DFT results

monoclinic CuP2MoSe6 [C2/c, No. 15] by PBEsol+DMFT → calculated energy gap 0.86 eV
monoclinic ordered Sc2Te0.75Se2.25 [C2, No. 5] by SCAN+rVV10 → calculated energy gap 0.73 eV
C5H3I2N [Fmm2] by r2SCAN+D4 → calculated energy gap 3.41 eV
trigonal CsYMnCl6 [P-31c, No. 163] by PBEsol+DMFT → calculated energy gap 4.82 eV
trigonal Nb3ZrBi2P2 [P3m1, No. 156] by HSE06 hybrid DFT → calculated energy gap 0.00 eV
rhombohedral ordered CoPSe0.75S0.25 [R3, No. 146] by HSE06 hybrid DFT → calculated energy gap 1.75 eV
rhombohedral cadmium hexafluorozirconate [R-3, No. 148] by HSE06 hybrid DFT → calculated energy gap 8.17 eV
MnFeSe2F2 [Pm] by r2SCAN+rVV10 → calculated energy gap 0.00 eV
Mg3Pb3Se2Te4 [P3m1] by HSE12s → calculated energy gap 0.82 eV
tetragonal BeCN2 [I-42d, No. 122], +1.5% (001) biaxial strain, out-of-plane dimension fixed by HSE06 hybrid DFT → calculated energy gap 5.93 eV
trigonal NbMoInC [P-3m1, No. 164] by HSEsol → calculated energy gap 0.00 eV
tetragonal Sc4CoRu3C8 [I-42m, No. 121], pressurized to 1.5 GPa by DFT (PBEsol) → calculated energy gap 0.00 eV
tetragonal Mg2Pb2SnSe5 [I4/mmm, No. 139] by MGGAC → calculated energy gap 0.60 eV
monoclinic Ti2PdNiSi4 [Pm, No. 6], uniaxial strain ∥ [010]: -1.2% by DFT (PBEsol) → calculated energy gap 0.00 eV
cubic LiNbCoAl [P-43m, No. 215] by r2SCAN meta-GGA → calculated energy gap 0.00 eV
hexagonal Hf3Zr3RuBi2 [P-62m, No. 189] by AM05 → calculated energy gap 0.00 eV
Zn5Hg2Se7 [R3m] by DFT-LDA → calculated energy gap 0.00 eV
orthorhombic Sr2CaBi2 [Cmc21, No. 36] by B3LYP → calculated energy gap 1.29 eV
Zr2V2B3 [C2/m] by r2SCAN meta-GGA → calculated energy gap 0.00 eV
rhombohedral Ge2O3H2 [R-3, No. 148] by HSE06+D3 → calculated energy gap 6.43 eV
orthorhombic CrCo2 [Cmcm, No. 63], biaxially strained by -1% in the (001) plane by HSE06 hybrid DFT → calculated energy gap 0.00 eV
tetragonal carbon ditelluride [P42/mnm, No. 136], pressurized to 2 GPa by B3LYP → calculated energy gap 0.88 eV
CO2 [Pa-3] by DD-RSH-CAM → calculated energy gap 12.69 eV
Nb2CoAl4 [Cm] by HSE12s → calculated energy gap 0.00 eV
KSbI4 [C2/m], +0.75% biaxial strain in the (100) plane by DD-RSH-CAM → calculated energy gap 2.52 eV
W2Ru2Cu3Ni [Cm] by DFT (PBEsol) → calculated energy gap 0.00 eV
In4PAsSb2 [Amm2], at 1 GPa by TPSS → calculated energy gap 0.00 eV
monoclinic Ge2H2Cl4 [P21/c, No. 14] by evGW0@r2SCAN → calculated energy gap 7.34 eV
tetragonal Mg2Nb2Sc [I4/mmm, No. 139] by PBEsol+DMFT → calculated energy gap 0.00 eV
Ca2CoNi3 [C2/m] by HSE12 → calculated energy gap 0.00 eV
SnBi4S7 [Cm] by HSE06 hybrid DFT → calculated energy gap 1.09 eV
rhombohedral ordered TaSi2.5Ge1.5C2 [R3m, No. 160], pressurized to 1 GPa by vdW-DF2 → calculated energy gap 0.00 eV